Computed values

r²SCAN gives Mg₂Co₃Ga (R-3m, #166) (+2% biaxial strain in the (0001) plane) an electronic density of states near the Fermi level (within about 0.2 eV) of 0.361 states/eV per atom, a spin polarization near EF of -21.05 %, a highest spin magnetic moment among all atomic sites of 1.630 μB, an E_strained − E_unstrained of 9.468 meV/atom and an average in-plane stress (tensile positive) of 5.102 GPa.
LDA gives Co₄Al₃Sn (P4/mmm, #123) (on the lattice of Co4Al3Ge) an electronic density of states near the Fermi level (within about 0.2 eV) of 0.639 states/eV per atom, a spin polarization near EF of 5.14 % and a highest spin magnetic moment among all atomic sites of 0.385 μB.
GGA-PBEsol gives Ir₃Ge (I4/mcm, #140) an electronic density of states near the Fermi level (within about 0.2 eV) of 0.575 states/eV per atom, a GH of 124.4 GPa, an isotropic Young's modulus in the Voigt–Reuss–Hill (VRH) scheme of 329.8 GPa, an elastic modulus C11 of 492.0 GPa, an elastic modulus C12 of 212.1 GPa and an elastic modulus C13 of 229.9 GPa.
GGA-PBEsol predicts that ZrN (P-62m, #189) has an electronic density of states near the Fermi level (within about 0.2 eV) of 0.680 states/eV per atom.
GGA-PBEsol predicts that Pb₃Si₂C₃ (Fmm2, #42) has an electronic density of states near the Fermi level (within about 0.2 eV) of 0.534 states/eV per atom.
GGA-PBEsol gives ZrWFe2 (P4/mmm) an electronic density of states near the Fermi level (within about 0.2 eV) of 0.869 states/eV per atom, an average electron speed at the Fermi level of 3.081 10⁵ m/s, a spin polarization near EF of 32.13 %, a GH of 55.96 GPa, an isotropic Young's modulus in the Voigt–Reuss–Hill (VRH) scheme of 154.2 GPa and an elastic modulus C11 of 297.6 GPa.
GGA-PBEsol predicts that Hf3TaO (Pm-3m) has an electronic density of states near the Fermi level (within about 0.2 eV) of 0.528 states/eV per atom, a GH of 87.53 GPa, an isotropic Young's modulus in the Voigt–Reuss–Hill (VRH) scheme of 224.5 GPa, an elastic modulus C11 of 258.9 GPa, an elastic modulus C12 of 128.8 GPa and an elastic modulus C44 of 106.8 GPa.
LDA predicts that AgCuSn (I4mm, #107) has an electronic density of states near the Fermi level (within about 0.2 eV) of 0.259 states/eV per atom.
LDA predicts that YZnIn₂ (P4/mmm, #123) has an electronic density of states near the Fermi level (within about 0.2 eV) of 0.322 states/eV per atom and an average electron speed at the Fermi level of 8.510 10⁵ m/s.
revTPSS gives MnNi₅ (P-6m2, #187) an electronic density of states near the Fermi level (within about 0.2 eV) of 1.731 states/eV per atom, a spin polarization near EF of -50.00 % and a highest spin magnetic moment among all atomic sites of 2.253 μB.
HSE predicts that Y₃Rh₂Ag (P4/mmm, #123) (remark: doubtful) has an electronic density of states near the Fermi level (within about 0.2 eV) of 0.694 states/eV per atom.
HSE03 predicts that WMo₃ (Immm, #71) has an electronic density of states near the Fermi level (within about 0.2 eV) of 0.457 states/eV per atom and an average electron speed at the Fermi level of 7.818 10⁵ m/s.
r²SCAN gives Ti₄NiAu (P4/mmm, #123) an electronic density of states near the Fermi level (within about 0.2 eV) of 0.651 states/eV per atom.
SG4 predicts that ZrRuSi₂ (R-3m, #166) (on the lattice of ZrCoSi2) has an electronic density of states near the Fermi level (within about 0.2 eV) of 0.442 states/eV per atom, an average electron speed at the Fermi level of 4.281 10⁵ m/s, a direction-averaged ωp of 4.480 eV, a basal-plane Drude plasma energy ħω_p of 4.877 eV, a bare c-axis plasma frequency ωp,c of 3.556 eV and an orientationally averaged ρλ figure of merit of 13.12 10⁻¹⁶ Ω m².
optB88-vdW gives TiSn₂Se₆ (C2/m, #12) (-1% biaxial strain in the (001) plane) an electronic density of states near the Fermi level (within about 0.2 eV) of 0.350 states/eV per atom, an E_strained − E_unstrained of 1.279 meV/atom and an average in-plane stress (tensile positive) of -0.737 GPa.
HSE predicts that TaZrWMo (F-43m, #216) has an electronic density of states near the Fermi level (within about 0.2 eV) of 0.962 states/eV per atom and an average electron speed at the Fermi level of 6.415 10⁵ m/s.
HSE predicts that CaAgZnAl₂ (Imm2, #44) (on the lattice of SrAgZnAl2) has an electronic density of states near the Fermi level (within about 0.2 eV) of 0.361 states/eV per atom.
HSE predicts that HfTa₂W₃ (P-3m1, #164) (on the lattice of TiTa2W3) has an electronic density of states near the Fermi level (within about 0.2 eV) of 0.833 states/eV per atom.
HSE gives NbB₂ (Pmmn, #59) (on the lattice of WB2) an electronic density of states near the Fermi level (within about 0.2 eV) of 0.430 states/eV per atom.
LAK predicts that Ti₃MgC (Pm-3m, #221) has an electronic density of states near the Fermi level (within about 0.2 eV) of 0.547 states/eV per atom.
r2SCAN+D3(BJ) predicts that ZrWS₄ (P2/m, #10) has an electronic density of states near the Fermi level (within about 0.2 eV) of 0.526 states/eV per atom.
GGA-PBEsol gives Cu₃Si (Pm-3m, #221) an electronic density of states near the Fermi level (within about 0.2 eV) of 0.288 states/eV per atom, an average electron speed at the Fermi level of 9.669 10⁵ m/s, a direction-averaged ωp of 8.102 eV and an orientationally averaged ρλ figure of merit of 7.708 10⁻¹⁶ Ω m².
GGA-PBEsol predicts that Ta3Rh5 (Cmmm) has an electronic density of states near the Fermi level (within about 0.2 eV) of 0.828 states/eV per atom, a GH of 101.9 GPa, an isotropic Young's modulus in the Voigt–Reuss–Hill (VRH) scheme of 270.8 GPa, a VRH Poisson's ratio of 0.329, a vL (polycrystal) of 5.217 km s⁻¹ and a transverse elastic wave velocity in the polycrystal of 2.635 km s⁻¹.
WC gives AgPdGa (P-6m2, #187) (on the lattice of MgPdGa) an electronic density of states near the Fermi level (within about 0.2 eV) of 0.352 states/eV per atom and an average electron speed at the Fermi level of 8.856 10⁵ m/s.
r²SCAN predicts that Y₂AuCu (P4/mmm, #123) has an electronic density of states near the Fermi level (within about 0.2 eV) of 0.552 states/eV per atom, an average electron speed at the Fermi level of 5.734 10⁵ m/s, a direction-averaged ωp of 5.016 eV, a basal-plane Drude plasma energy ħω_p of 4.838 eV, a bare c-axis plasma frequency ωp,c of 5.353 eV and an orientationally averaged ρλ figure of merit of 12.64 10⁻¹⁶ Ω m².
optB86b-vdW predicts that Hg2Ga2Se3Te (R3m) (on the lattice of In2Ga2Se3Te) has an electronic density of states near the Fermi level (within about 0.2 eV) of 0.415 states/eV per atom.
HSE predicts that Mg₄AuAg₂ (R-3m, #166) has an electronic density of states near the Fermi level (within about 0.2 eV) of 0.242 states/eV per atom.
HISS predicts that CoCuAl (I4mm, #107) (-3.6% uniaxial strain along [110]) has an electronic density of states near the Fermi level (within about 0.2 eV) of 0.270 states/eV per atom and an average electron speed at the Fermi level of 7.623 10⁵ m/s.
r2SCAN+SOC gives SnSi₃ (P-6m2, #187) (on the lattice of GeSi3) an electronic density of states near the Fermi level (within about 0.2 eV) of 0.110 states/eV per atom.
LDA predicts that GeMoCSn (P-4m2, #115) has an electronic density of states near the Fermi level (within about 0.2 eV) of 0.462 states/eV per atom.
HSE gives HfCu₄Zn (F-43m, #216) an electronic density of states near the Fermi level (within about 0.2 eV) of 0.120 states/eV per atom, a GH of 67.30 GPa, an isotropic Young's modulus in the Voigt–Reuss–Hill (VRH) scheme of 172.8 GPa, an elastic modulus C11 of 203.2 GPa, an elastic modulus C12 of 98.18 GPa and an elastic modulus C44 of 79.43 GPa.
LDA (VWN) gives NiAuSn (I4/mmm, #139) (+1.5% uniaxial strain along [100]) an electronic density of states near the Fermi level (within about 0.2 eV) of 0.675 states/eV per atom.